Computed values

rev-vdW-DF2 gives N/Ti-terminated TiN(100) with adsorbed CHCN a Bader net charge Q$_{ads}$ of -1.00 e, a ΔΦ$_{ads}$ at an area of 1.07 nm² per adsorbate of 0.70 eV and an ω$_{max}$ of the adsorbate (harmonic) of 3128 1/cm.

r2SCAN on r2SCAN+rVV10 geometries predicts that a surface O atom (bonded to H and Si, and to Sn of the adsorbate; donating an H bond to O; 0.3 Å below the adsorbate-free surface's top heavy atom) beside intact adsorbed Sn(OMe)4 on α-cristobalite SiO$_2$(101) with 4.9 Q³ silanols/nm² (adsorbate coverage of 0.61 per nm²) has a net Bader charge of the oxygen atom in the ground state of -1.47 e and a net Bader charge of the core-ionized oxygen atom, core-hole charge included of -0.89 e.

a mean-field microkinetic model on rev-vdW-DF2 (worse than guessing on published processes) gives thermal ALD of NiSi2 on Si-terminated NiSi2(111) from Ni(CH2CHCH2)2, then SiH2Cl2 (doses: 10 Pa for 2 s then 100 Pa for 10 s, with 5 s purges) (remark: this model missed its lab check; growth from the precursor alone may be false; the model has no sink for the precursor's carbon, so any that stays limits growth; saturation is unsure, as dense layers rebuild the surface; unlimited, CVD-like growth from an endless supply of gas, off the film's composition, with solid C favoured) a net Ni GPC at 300 °C of 8.4 atoms/nm², a net Si GPC at 300 °C of 0.030 atoms/nm², a net Ni GPC at 400 °C of 800 atoms/nm² and a net Si GPC at 400 °C of 0.90 atoms/nm².

HSE06 at r2SCAN's lattice gives As$_{Ga}$-C$_{As}$ in gallium(III) arsenide (GaAs) (charge -1, C3v symmetry, local vibrational mode: the highest of 2, 2-fold degenerate) (remark: the cell may be too small) a harmonic wavenumber for a supercell of 64 lattice sites with single-k-point sampling of 545 1/cm.

transition-state theory on ωB97M-V//r2SCAN+rVV10 predicts that tetrakis(dimethylamido)hafnium adsorbed on a full inhibitor layer of methoxytrimethylsilane (bound by SiMe3(OMe) + H* → SiC3H9* + CH4O; 2.5 per nm²), less one molecule per cell, on amorphous HfO$_2$ with 6.7 OH/nm² (1.19 nm² surface unit cell, gas-phase pressure of 10 Pa) (remark: not checked against measurements; one patch of a glass that a learned potential made; with estimated vibrations) has a common logarithm of the fraction of sites occupied by the intact molecule at equilibrium at 250 °C, disregarding reactions of -5.2.

RPBE//rev-vdW-DF2 predicts that cleavage of SiH$_3$SiH$_2$* into SiH$_3$* and SiH$_2$* on δ-Ni$_2$Si(100) terminated by Ni (axis convention b < a < c) (remark: a bond is so stretched that an adsorbate may be little more than its pieces; the barrier may be too low, as DFT didn't follow the whole path) has a transition-state energy relative to the adsorbed reactant of 0.42 eV.

HSE06//r2SCAN+rVV10 predicts that HCl-adsorbed bixbyite Y$_2$O$_3$(111) (0.5 HCl/nm², initially bare) (A = 1.94 nm² per surface cell) has a shift of the vacuum level from the unmodified surface, relative to the potential deep in the slab of 0.06 eV.

optB88-vdW//r2SCAN+rVV10 gives the reaction [C4H9S]* + Ru(C6H6)(chd) → [C4H9S]Ru(C6H6)* + chd (Ru(C6H6)(chd) = (benzene)(1,3-cyclohexadiene)ruthenium) at a full inhibitor layer of butanethiol (bound by BuSH → C4H9S* + ½ H2; 5.7 per nm²) on bare Ru(0001) slab (slab cell with a surface area of 1.57 nm²) (remark: not checked against measurements; from a constrained structure, not a true saddle) a saddle-point energy relative to the isolated reactants of 6.41 eV and a ΔE‡ (from the adsorbed state) of 7.10 eV.

RPBE on rescaled r2SCAN geometries gives migration of the B interstitial in aluminum (Al) (space group Fm$\bar{3}$m, no. 225) (remark: the same calculation in r2SCAN missed its lab check on diffusivities) a migration barrier for 3D diffusion without ZPE correction of 0.83 eV and a 3D diffusion barrier with r2SCAN zero-point correction of 0.80 eV.

scalar-relativistic r2SCAN gives an isolated pair of neutral Si and W atoms (lowest electronic state found, spin-unrestricted) a twice the total spin projection (2S_z) at 2.2 Å of 4.

r2SCAN+rVV10//rev-vdW-DF2 gives CH$_3$F* dissociation into CH$_3$* and F* on the Si-terminated C49-TiSi$_2$(021) surface (a < c < b) (remark: not checked against measurements) a ΔE$_{rxn}$ (species adsorbed separately) of -2.80 eV.

RPBE//rev-vdW-DF2 predicts that the surface dissociation step CH$_3$CH$_2$CH$_2$* + * → CH$_3$CHCH$_2$* + H* on Al/Sc-terminated Al$_3$Sc(111) has a transition-state energy relative to the adsorbed reactant of 0.80 eV.

r2SCAN+rVV10 predicts that the reaction AlMe2(OiPr) → C5H12AlO* + H* (by C-H scission; AlMe2(OiPr) = isopropoxodimethylaluminium) on bare Co(0001) slab (slab cell with a surface area of 0.84 nm²) has a q$_B$(reacting C, TS) from Bader charge analysis of -0.74 e and a q$_B$(reacting H, TS) from Bader charge analysis of -0.11 e.

transition-state theory on rev-vdW-DF2//r2SCAN+rVV10 gives the reaction MoCl5 → MoCl5* (between the inhibitors) at a full inhibitor layer of butanal (bound by butanal → C4H7O* + ½ H2; 5.9 per nm²), less one molecule per cell, on bare Mo(110) slab (1.54 nm² surface unit cell, gas-phase pressure of 10 Pa) (remark: not checked against measurements; each molecule is taken to wait as the bound ion; from a constrained structure, not a true saddle; the adsorbed precursor is ionized, so this holds only at about one per cell; the inhibitors move aside, over an unknown barrier; the top may be a constrained point on the way into the layer; with estimated vibrations) a log10 of the forward rate constant from the adsorbed state (s⁻¹) at 400 °C of 8.7.

r2SCAN+rVV10 predicts that a gain peak (mostly the scissor of NH2 bonded to Hf and Si) in the infrared difference spectrum (after less before, reacting groups only, field normal to the surface, 20 cm-1 line width) of the step N-H* + HfCl4 → N-HfCl3* + HCl on dimerized Si(100)-(2×1) slab with one Si–NH$_2$ and one Si–H bond per dimer (all Si–NH$_2$ on the same side of the row) (A$_{cell}$ = 1.2 nm²) (remark: the product may have lower forms) has a harmonic frequency ω of 1537 1/cm.

r2SCAN+rVV10 predicts that the reaction P=O + HF → P(F)-OH of one molecule with one P=O bond in B/P co-doped amorphous silica (3 B and 2 P per 14 Si, Si$_{28}$B$_6$P$_4$O$_{75}$ supercell) (at one 1.45 Å bond picked as typical, with the attacked P bonded to O at 1.45, O at 1.57, O at 1.57 and O at 1.58 Å, and the double bond's O to P at 1.45 Å, the 2nd of 2 such) (remark: this method missed its lab check on reaction energies; the glass is a bond-switching model) has a Gibbs free energy of reaction at 25 °C with each gas at 1 bar of 0.18 eV, a Gibbs free energy of reaction at 400 °C with each gas at 1 bar of 0.78 eV and a Gibbs free energy of reaction at 900 °C with each gas at 1 bar of 1.54 eV.